We ran EV93 on the (010) surface of Ru2PtGa3 (space group Cmmm) (12.7 Å film) and found that its vacuum work function is 4.1 eV. We ran HISS on the (10$\bar{1}$0) face of hexagonal Sc$_{3}$NiAl$_{3}$Si$_{2}$ (space group P$\bar{6}$2m, no. 189) (22.7-Å-thick slab) and found that its vacuum work function is 3.4 eV. When the (0 1 0) face of orthorhombic Pd$_{3}$Au$_{2}$Al (space group Cmmm, no. 65) (18.6-Å-thick slab) is calculated with HSE, the vacuum work function is 4.9 eV. We ran HSE on the (0 0 1) face of orthorhombic NiCuAl (space group Cmcm, no. 63) (7.6-Å-thick slab) and found that its vacuum work function is 4.7 eV. When an ultrathin sheet of rhombohedral Ti$_{3}$VTe$_{8}$ (space group R$\bar{3}$m, no. 166) (2-layer) is calculated with vdW-DF-cx, the vacuum work function is 4.9 eV. We ran LDA on the (0 1 0) face of monoclinic BaPtAuBi$_{2}$ (space group P2$_{1}$/m, no. 11) (9.8-Å-thick slab) and found that its vacuum work function is 3.6 eV. When a neutral vacant H site (10-fold site) in a sheet of LuH$_{2}$Br (supercell size: 32 atoms) is calculated with r2SCAN+rVV10 (remark: doubtful), the vacuum work function is 4.0 eV. We ran GGA-PBEsol on the (110) surface of V5Se4 (space group I4/m) (19.5 Å film) and found that its vacuum work function is 3.7 eV. When the (0 0 1) face of tetragonal Rh$_{2}$Pt (space group I4/mmm, no. 139) (11.5-Å-thick slab) is calculated with rev-vdW-DF2, the vacuum work function is 5.5 eV. When a (100) slab of Cu$_{8}$Al (t$_{film}$ ≈ 8 Å, surface ∥ parent {110}_cubic, outermost Cu → Ni) is calculated with SOGGA, the vacuum work function is 4.6 eV. We ran r²SCAN on the (10$\bar{1}$0) face of hexagonal La$_{3}$ZnAl$_{3}$Si$_{2}$ (space group P$\bar{6}$2m, no. 189) (18.7-Å-thick slab) and found that its vacuum work function is 2.4 eV. When the (1 0 0) face of orthorhombic V$_{4}$WRu (space group Cmmm, no. 65) (10.5-Å-thick slab) is calculated with HSE, the vacuum work function is 4.7 eV.